Computed values

Calculations on hexagonal Ni2Co3Pd [P-6m2] (-1.5% equibiaxial strain in (11-20), other strain components zero) with PET-OMat-S (machine-learned potential) yield an elastic strain energy of 6.920 meV per atom and a mean in-plane normal stress in the tension-positive convention of -6.384 GPa.
Calculations on Al6Pb5 [R-3c] with DFT-PBEsol yield a bulk modulus B of 42 GPa.
With Stillinger-Weber (force field), we obtain for zinc-blende GaN [F-43m] (+1% biaxial strain in the (110) plane) an elastic strain energy of 2.791 meV per atom and a mean in-plane normal stress in the tension-positive convention of 3.868 GPa.
With r²SCAN-L, we obtain for tetragonal CoNi5 [P4/mmm] an electronic DOS in a window of about ±0.2 eV centered on the Fermi energy of 1.250 states/eV per atom, a spin polarization near the Fermi level of -75.43 % and a largest local magnetic moment (spin contribution) of 1.768 Bohr magnetons.
Calculations on tetragonal TaIrCoNi [I-4m2] (in the TaIrPtNi lattice) with DFT-r2SCAN yield a mean nearest-neighbour (NN) spacing of 2.714 angstrom and an average of the 12 shortest interatomic distances from the Co site of 2.726 angstrom.
Calculations on Pt5AlSi [P4/mmm] with PET-OMat-S (machine-learned potential) yield a VRH shear modulus G of 78.18 GPa, a Young's modulus (Voigt–Reuss–Hill average) of 208.1 GPa, an elastic stiffness c11 of 274.1 GPa, an elastic stiffness c12 of 179.0 GPa, an elastic stiffness c13 of 159.7 GPa and an elastic stiffness c33 of 297.2 GPa.
With DFT-HSE06, we obtain for rhombohedral ScZnAlO4 [R3m] (-3.6% [0001] uniaxial strain) a computed band gap of 5.18 eV.
Calculations on trigonal MgCdZnO3 [P3m1] (+1.5% [1-100] uniaxial strain) with r²SCAN-L yield a mean atomic volume of 13.4 Å3/atom.
With rev-vdW-DF2, we obtain for rhombohedral RbReCl6 [R-3] (remark: doubtful: it includes the strain energy of another functional's geometry) a formation energy per atom of -1.14 eV atom⁻¹.
With DFT-r2SCAN, we obtain for orthorhombic BaPtInSn2 [Imm2] (-1.6% biaxial strain parallel to (001)) a length of lattice vector a of 4.732 angstrom, a b-axis lattice constant of 4.875 angstrom, a unit-cell parameter c of 11.56 angstrom, a crystal density of 8.527 g cm⁻³, a mean nearest-neighbour (NN) spacing of 2.838 angstrom and a minimum first-shell distance around In of 2.710 angstrom.
Calculations on monoclinic PtSnS4 [C2/m] with rVV10 (remark: doubtful: it relaxed to a cell whose proportions differ from the given one's by over 8%) yield a largest normal-mode wavenumber at the simulation cell's Brillouin-zone center of 319.6 cm-1.
Calculations on tetragonal BaSrCa2O4 [P4/mmm] with r²SCAN+D3(BJ)-ATM (remark: doubtful) yield a hole effective mass (harmonic mean over directions) of 0.812 m₀.
Calculations on tetragonal Sc3Pd2Zn [P4/mmm] with DFT-r2SCAN (remark: doubtful: the average over energy may be far from the value at the Fermi level itself, and can even change the other way) yield an electronic DOS in a window of about ±0.2 eV centered on the Fermi energy of 0.552 states/eV per atom.
Calculations on orthorhombic Cd2HgSe3 [Imm2] with DFT-HSE06 yield a computed band gap of 0.92 eV.
With DFT-r2SCAN, we obtain for orthorhombic TiMo3B4 [Pmm2] (in the TiNb3B4 lattice) an intrinsic resistivity at 300 K of 28.0 μΩ-cm.
With MACE-MPA-0 (machine-learned potential), we obtain for monoclinic TiHf2NbC2 [Pm] a VRH shear modulus G of 64.14 GPa, a Young's modulus (Voigt–Reuss–Hill average) of 169.3 GPa, a VRH Poisson's ratio of 0.320, a longitudinal sound velocity v_l (polycrystalline) of 5.023 km/s, a polycrystalline transverse sound velocity of 2.586 km/s and a Debye temperature from elastic constants of 349.2 K.
With HISS, we obtain for tetragonal Nb2Mn [I4/mcm] a lowest zone-centre optic mode frequency (negative when imaginary) of 82.51 cm-1.
With PBEsol+DMFT, we obtain for NaMoTl2F6 [Fm-3m] (+1% biaxial strain in the (111) plane) a maximum PM-phase persistent d-shell moment of 2.859 Bohr magnetons and a maximum equal-time d-shell moment of 2.956 Bohr magnetons.
With AM05, we obtain for orthorhombic InSnF5 [Immm] (+0.75% biaxial strain parallel to (001)) a mean atomic volume of 21.0 Å3/atom.
With DFT-r2SCAN, we obtain for Ir2Ni [P-3m1] (+2% uniaxial strain along [11-20], other dimensions held) (remark: without LO-TO splitting) a highest Γ-point phonon frequency of 256 cm-1.
With r²SCAN+rVV10, we obtain for GeNb3C3Sn [Pmm2] (+1.5% biaxial strain in the (001) plane) a largest C–ligand distance in the first coordination shell of 2.184 angstrom and a relative change in the (001) interplanar spacing of -1.978 %.
With DFT-r2SCAN, we obtain for FeCo4Al3 [P4/mmm] a bulk modulus B of 191 GPa.
Calculations on PbHgS2 [P3m1] with SevenNet-0 (machine-learned potential) (remark: without LO-TO splitting) yield a highest Γ-point phonon frequency of 248 cm-1.
With DFT-PBEsol, we obtain for rhombohedral Ga4AlPAs4 [R3m] a CBM effective mass of 0.06 m₀.